Crystal	Symmetry	Case	Theory	Remark	ΔEf [eV]
Al2 Nb2 Ti1	P4/mbm	neutral H interstitial (H_i), 30-atom supercell, referenced to the pure elements	PET-OMAD-S (machine-learned potential)	-	-1.00
Se4 Sn5	P2_1/c	neutral Se vacancy (V_Se) (site 1 of 2), Sn-rich limit, 36-atom supercell	PET-OMat-S (machine-learned potential)	-	0.63
Ga3Al4P7	R3	neutral P vacancy (next to 2 Al and 2 Ga), 28-atom cell, from the pure elements	PBEsol	-	3.85
ordered In0.5Ga1.5NAs	P3m1	neutral As vacancy (V_As) (next to 3 Ga and 1 In), 32-atom supercell, referenced to the pure elements	PBEsol	doubtful	-0.51
Cd1 Hg2 Te6 Zn3	Cm	neutral Zn vacancy (V_Zn) (site 2 of 3), 36-atom supercell, referenced to the pure elements	PBEsol	-	2.00
Ca1 Mg1 P1	I4/mmm	neutral Ca vacancy (V_Ca), 30-atom supercell, referenced to the pure elements	vdW-DF3-opt1	doubtful: it includes the strain energy of another functional's geometry	2.79
Au1 Co4 Nb1	F-43m	neutral H interstitial (H_i), 24-atom supercell, referenced to the pure elements	r2SCAN	-	0.52
Ge2 Mo5 Ti1	P-4m2	neutral antisite Ge on the Mo sublattice (Ge_Mo) (next to 2 Ti), 32-atom supercell, referenced to the pure elements	HSE06	doubtful: it includes the strain energy of another functional's geometry	1.76
Ge2 Ni3 Pd3 Si1	P31m	neutral antisite Ge on the Ni sublattice (Ge_Ni), 27-atom supercell, referenced to the pure elements	r²SCAN+rVV10	-	2.69
Ga1 N1 V3	Cmcm	neutral N vacancy (Vac_N), 30-atom supercell, referenced to the pure elements	PBEsol	-	3.77
Ga2 In1 P3	R3	neutral antisite P on the Ga sublattice (P_Ga) (site 1 of 2), 24-atom supercell, referenced to the pure elements	r2SCAN	-	2.63
Al1 In2 P1 Sb2	P3m1	neutral Sb vacancy (V_Sb) (site 1 of 4), 48-atom supercell, referenced to the pure elements	r²SCAN+D3(BJ)-ATM	-	2.40
Ge1 Ni5 Pt3 Si3	Pm	neutral O interstitial (O_i), 24-atom supercell, referenced to the pure elements	HSE06	doubtful: it includes the strain energy of another functional's geometry	1.38
C2 Co3 O10 Se2	C2/m	neutral Co vacancy (V_Co) (site 2 of 2), 34-atom supercell, referenced to the pure elements	r²SCAN+rVV10	-	3.75
ordered In0.5GaAl0.5O3	R-3	neutral interstitial Al (Al_i), 40-atom supercell, referenced to the pure elements	r²SCAN+rVV10	doubtful: it includes the strain energy of another functional's geometry	0.85
As1 Ba1 Cu1	P6_3/mmc	neutral antisite As on the Cu sublattice (As_Cu), 24-atom supercell, referenced to the pure elements	PET-MAD-S 1.6 (machine-learned potential)	-	0.11